A 2D sheet of ScSbTe3 was studied in DFT (PBE), where its calculated largest energy gap near the Fermi level equals 0.393 eV and its calculated energy gap between occupied and unoccupied states equals 0.393 eV.

A neutral Zr-on-Hf antisite defect in Zr2HfS6 (No. 164) (36-atom cell, from the pure elements) was studied in DFT (PBEsol) (remark: doubtful), where its formation enthalpy equals -0.20 eV.

Within DFT (PBE), the (110) surface of HfZrCN (P4/mmm) (6.9 Å film) is found to have an avg. NN distance rNN of 2.252 Å, a vertical distance between the film's topmost and bottommost nuclei of 4.788 Å and a minimum atomic pair distance r_min of 2.181 Å.

A (110) slab of B2 MnV (11.9 Å film) was studied in PET-MAD-S 1.6 (machine-learned potential), where its surface energy equals 3.52 J m-2.

GaFe (No. 221) was studied in DFT (r2SCAN), where its electronic DOS in a window of about ±0.2 eV centered on the Fermi energy equals 0.993 states/eV per atom, its ⟨vF⟩ equals 3.636 10⁵ m/s, its near-EF spin polarization equals -72.78 % and its max. atomic spin moment ms equals 2.421 Bohr magnetons.

A neutral Al-site vacancy (site 2 of 2) in Al3GaIn2P6 (No. 8) (36-atom cell, from the pure elements) was studied in DFT (r2SCAN) (remark: doubtful: it includes the strain energy of another functional's geometry), where its formation enthalpy equals 5.46 eV.

Within DFT (r2SCAN), Cd incorporated on the Na sublattice in In3SrNaP4 (No. 215) (1 in 4) is found to have a substitutional energy of 0.86 eV.

Al incorporated on the Si sublattice in MoSiC2 (No. 160) (1 in 7) was studied in DFT (PBEsol), where its electronic DOS in a window of about ±0.4 eV centered on the Fermi energy equals 0.433 states/eV per atom.

The (100) surface of HfTiCSi (Pmn21) (4.6 Å film) was studied in DFT (PBEsol), where its avg. NN distance rNN equals 2.162 Å, its vertical distance between the film's topmost and bottommost nuclei equals 2.916 Å and its minimum atomic pair distance r_min equals 1.882 Å.

A (010) slab of CrTiO4 (No. 65) (9.7 Å film) was studied in DFT (PBE), where its electronic DOS in a window of about ±0.2 eV centered on the Fermi energy equals 0.331 states/eV per atom, its near-EF spin polarization equals 100 % and its max. atomic spin moment ms equals 2.513 Bohr magnetons.

Within RPBE, P incorporated on the O sublattice (site 2 of 4) in Nb2YLaO8 (No. 5) (12.5% P) is found to have a calculated largest energy gap near the Fermi level of 0.820 eV and a calculated energy gap between occupied and unoccupied states of 0.202 eV.

Within DFT (r2SCAN), a neutral Pb vacancy in galena (PbS) (Fm-3m) (32-atom cell, S-rich) (remark: doubtful: it includes the strain energy of another functional's geometry) is found to have a formation enthalpy of 1.32 eV.

Within DFT (PBE), a neutral O-site vacancy (next to 2 Sn) in SnNbBa2O6 (No. 123) (30-atom cell) is found to have an average outward breathing displacement of the defect's nearest neighbours of -0.146 Å and a largest displacement magnitude among host-lattice atoms of 0.146 Å.

Al substituting for Si in TaSiC2 (R3m) (1 in 7) was studied in DFT (PBE), where its substitutional energy equals -0.43 eV.

A neutral Zr-site vacancy in ZrCs2Br3I3 (No. 160) (36-atom cell, from the pure elements) was studied in DFT (PBEsol), where its formation enthalpy equals 8.04 eV.

The (100) surface of B3As2Sb (Imm2) (5.2 Å film) was studied in DFT-LDA, where its work function Φ equals 5.55 eV.

IrRuSe4 (P21/c) was studied in DFT-LDA (remark: doubtful), where its electronic DOS in a window of about ±0.4 eV centered on the Fermi energy equals 0.475 states/eV per atom.

Within DFT (PBE), a neutral interstitial H atom in baddeleyite (ZrO2) (24-atom cell) is found to have a largest displacement magnitude among host-lattice atoms of 0.303 Å.

Mg4LaSi3 (No. 123) was studied in DFT (PBEsol), where its electronic DOS in a window of about ±0.4 eV centered on the Fermi energy equals 0.319 states/eV per atom.

Within HSE03, a 2D sheet of 3R-MoSSe (3 layers) (remark: doubtful) is found to have a valence band maximum below the vacuum level of 4.25 eV.

Within WC, N incorporated on the O sublattice (3-fold site) in SnSrO3 (No. 74) (1 in 24) is found to have a total spin magnetic moment of the cell of 1 Bohr magnetons and a max. atomic spin moment ms of 0.700 Bohr magnetons.

A (11-20) slab of L11 CuNi (No. 166) (7.4 Å film) was studied in BLYP (remark: doubtful: it includes the strain energy of another functional's geometry), where its surface energy equals 1.67 J m-2.

Within PET-OMat-S (machine-learned potential), a (001) slab of B27 TiSi (5.0 Å film) is found to have a surface energy of 2.27 J m-2.

Within MACE-MPA-0 (machine-learned potential), SnNiCuAg (No. 216) is found to have a bulk modulus B of 109 GPa.